In the lab, the (110) surface of InSb (F-43m) shows an ionisation energy of 4.77 eV (single crystal, (110) face, 300 K, p-type, 5e14 cm-3, photoelectric emission). zinc blende InSb(110) surface (film thickness 11.5 Å) was studied in GGA-PBEsol, where its ionisation energy equals 4.54 eV.
Within r²SCAN, the (001) surface of RuAs (Pnma) (6.3 Å film) is found to have a surface energy per unit area of 1.53 J/m2.
trigonal Ba₃Nb₂O₉Sr (P3̄m1) was studied in PBE0, where its theoretical max. energy gap near EF equals 5.131 eV and its theoretical occupied-unoccupied gap equals 5.131 eV.
Within r²SCAN, orthorhombic AgW₂(001) surface (Fmmm) (film thickness 6.9 Å) is found to have an average nearest-neighbor distance of 2.714 Å, a slab thickness between the outermost nuclei of 4.763 Å and a min. internuclear distance of 2.714 Å.
Within GGA-PBEsol, neutral interstitial H in trigonal AlGaN₂ (P3m1) (calculated in a cell of 36 atoms) is found to have a maximum host-atom displacement of 0.481 Å.
Within GGA-PBEsol, the (100) surface of MnFe5 (P2/m) (7.2 Å film) (remark: doubtful) is found to have a work function φ of 4.14 eV.
Within GGA-PBE, Ti incorporated on the In sublattice in tetragonal InN₂Y (P4/mmm) (on 1 of 8 sublattice sites) (remark: doubtful) is found to have a density of electronic states g(E) within roughly 0.4 eV on either side of the Fermi level of 0.082 states/eV per atom.
Within MACE-MPA-0 (machine-learned potential), trigonal GaLiSSe (P3m1) is found to have a polycrystalline shear modulus in the Voigt-Reuss-Hill approximation of 25.57 GPa, a modulus of elasticity (Hill average) of 66.41 GPa, a C11 of 115.2 GPa, a C12 of 56.38 GPa, a C13 of 17.29 GPa and a C33 of 94.05 GPa.
Within PW91, Nb incorporated on the Ti sublattice in cubic perovskite BaO₃Ti (on 1 of 8 sublattice sites) (remark: doubtful) is found to have a total spin magnetic moment of the cell of 0.319 Bohr magnetons and a maximum local spin moment of 0.077 Bohr magnetons.
Within PW91, O incorporated on the N sublattice (site 4 of 8) in monoclinic Ge₃N₈Si₃ (Pm) (x_O = 6.25%) is found to have a total spin magnetic moment of the cell of 1 Bohr magnetons and a maximum local spin moment of 0.394 Bohr magnetons.
TlSe-type InTe₂Tl(101) surface (film thickness 5.4 Å) was studied in optB88-vdW (remark: doubtful: the cells may differ in a second way, such as a distortion that only some of them made, so their differences needn't come from the stated change), where its EA equals 3.62 eV.
A 2D sheet of In₂SSe (with -1.2% equibiaxial strain applied in the sheet plane) was studied in HSEsol, where its theoretical max. energy gap near EF equals 2.782 eV and its theoretical occupied-unoccupied gap equals 2.782 eV.
hexagonal C₂CrNb(112̄0) surface (P6̄m2) (film thickness 4.4 Å) was studied in GGA-PBE (remark: doubtful), where its density of electronic states g(E) within roughly 0.2 eV on either side of the Fermi level equals 1.136 states/eV per atom.
Within GGA-PBE, the (11-20) surface of Mg2ZnSTe2 (P3m1) (4.3 Å film) is found to have a surface energy per unit area of 0.14 J/m2.
Experimentally, bulk S2W (P63/mmc) has a smallest direct gap of 1.98 eV (300 K, A exciton transition energy, exciton binding not added). Within HSE06@PBE, a 2D sheet of hexagonal S₂W (P6₃/mmc) (2 monolayers) is found to have a theoretical direct gap Eg,dir of 2.425 eV.
Within GGA-PBEsol, Pb substituting for Ta (site 1 of 2) in Hf2Ta3NbC6 (P2/m) (1 in 6) is found to have a density of electronic states g(E) within roughly 0.4 eV on either side of the Fermi level of 0.273 states/eV per atom.
tetragonal FeLiO₂(001) surface (I4₁/amd) (film thickness 8.1 Å) was studied in GGA-PBEsol, where its density of electronic states g(E) within roughly 0.2 eV on either side of the Fermi level equals 0.456 states/eV per atom, its spin polarization P close to the Fermi level equals -41.93 % and its maximum local spin moment equals 3.456 Bohr magnetons.
orthorhombic Ga₃PSb₂(010) surface (Imm2) (film thickness 12.7 Å) was studied in PET-OMat-S (machine-learned potential), where its surface energy per unit area equals 0.44 J/m2.
Within GGA-PBEsol, C incorporated on the N sublattice in gamma-Ge₃N₄ (on 1 of 16 sublattice sites) is found to have an energy of substitution of 3.32 eV.
monoclinic NbS₃SeW (Cm) was studied in LDA, where its density of electronic states g(E) within roughly 0.4 eV on either side of the Fermi level equals 0.418 states/eV per atom.
Within GGA-PBE, Cd substituting for Ag in Heusler LiAg2Sn (Fm-3m) (6.25% Cd) is found to have a lattice constant a of 6.707 Å, an average bond length at the dopant site (8 nearest neighbors) of 2.965 Å and a relative change in mean atomic volume of 1.013 %.
Within GGA-PBE, Ge incorporated on the Si sublattice in B20 CoSi (P2₁3) (on 1 of 16 sublattice sites) is found to have a lattice constant a of 4.443 Å, an average bond length at the dopant site (13 nearest neighbors) of 2.578 Å and a relative change in mean atomic volume of 0.885 %.
A neutral Ga vacancy defect in 2H-AsGa (in the arsenic-rich limit, using a cell of 36 atoms) was studied in PBE+D3 (remark: doubtful: it includes the strain energy of another functional's geometry), where its formation enthalpy equals 2.26 eV.
Within SevenNet-l3i5 (machine-learned potential), orthorhombic CCrS(100) surface (Pmn2₁) (film thickness 7.2 Å) is found to have a surface energy per unit area of 0.74 J/m2.